Computed values

DFT-LDA run on SnP3 in R-3m, neutral P vacancy, 32-atom cell, P-rich finished: E_form = 1.42 eV
r2SCAN meta-GGA run on Hf₂NbTi₃C₆ in C2/m, neutral C vacancy (V_C) (next to 2 Hf, 1 Nb and 3 Ti), vs. pure elements, 24 atoms/cell (remark: doubtful: it includes the strain energy of another functional's geometry) finished: E_form = 1.48 eV
SevenNet-0 (machine-learned potential) run on β-Ag₂Te in P2₁/c, neutral Ag vacancy (V_Ag) (10-fold site), 24-atom supercell, Te-rich conditions finished: E_form = 0.04 eV
MACE-MPA-0 (machine-learned potential) run on delta′-Ti₂N, neutral interstitial O (Oᵢ), 30-atom supercell, Ti-rich conditions finished: E_form = -4.75 eV
MACE-MPA-0 (machine-learned potential) run on ordered Rb₀.₅Na₀.₅HO in Pm, neutral O vacancy (V_O) (6-fold site), vs. pure elements, 36 atoms/cell finished: E_form = 3.94 eV
DFT (PBEsol) run on AuBe in P2₁3, neutral Au vacancy (V_Au), 32-atom supercell, Be-rich conditions finished: E_form = 1.26 eV
SevenNet-l3i5+D3(BJ) (machine-learned potential) run on BiSbS₃ in C2, neutral antisite Sb on the Bi sublattice (Sb_Bi), vs. pure elements, 30 atoms/cell finished: E_form = 0.24 eV
DFT-LDA run on ordered Mg₀.₅Cd₀.₅S in P3m1, neutral S vacancy (V_S) (next to 1 Cd and 3 Mg), vs. pure elements, 36 atoms/cell finished: E_form = 3.69 eV
PBE+D4 run on ordered ZnS₀.₅Se₀.₅ in R3m, neutral S vacancy (V_S), vs. pure elements, 28 atoms/cell (remark: doubtful: it includes the strain energy of another functional's geometry) finished: E_form = 3.79 eV
PET-OMat-S (machine-learned potential) run on Ca₄In₂N in I4₁/amd, neutral N vacancy (V_N), vs. pure elements, 28 atoms/cell finished: E_form = 2.77 eV
DFT (PBEsol) run on KCu₄Se₃ in P4/mmm, neutral interstitial N (Nᵢ), vs. pure elements, 32 atoms/cell finished: E_form = 1.91 eV
r2SCAN meta-GGA run on ordered W₀.₅Mo₀.₅S₁.₅Se₀.₅ in P3m1, neutral W vacancy (V_W), vs. pure elements, 24 atoms/cell (remark: doubtful: it includes the strain energy of another functional's geometry) finished: E_form = 6.39 eV
DFT (PBEsol) run on Hf₂CoCu in P4/mmm, neutral Hf vacancy (V_Hf), vs. pure elements, 32 atoms/cell finished: E_form = 2.15 eV
DFT (PBEsol) run on In₂AlPAs₂ in Cm, neutral antisite As on the Al sublattice (As_Al), vs. pure elements, 30 atoms/cell finished: E_form = 2.09 eV
DFT (PBEsol) run on Al₂O₃ in R3m, neutral Al vacancy (V_Al) (5-fold site), 35-atom supercell, O-rich conditions finished: E_form = 3.93 eV
DFT (PBEsol) run on bcc W, neutral interstitial H (Hᵢ), vs. pure elements, 32 atoms/cell finished: E_form = 0.78 eV